{"formula": "baddeleyite-type hafnium oxide", "case": "O vacancy (VO), charge -1, spin 1/2, on the O site with 4 Hf at a mean 2.20 Å, about C1 symmetry, nucleus: Hf with 6 O at 2.05 to 2.25 Å, 3.39 Å from the atom with the most spin", "xc": "HSE06", "remark": "hardly checked against measurements for such a metal; the orbital term is left out, and may be large; the isotropic part lacks core polarization", "¹⁷⁷Hf isotropic hyperfine parameter a_iso [MHz]": 49.2, "¹⁷⁷Hf anisotropic hyperfine parameter b (A∥ = a + 2b) [MHz]": 4.45}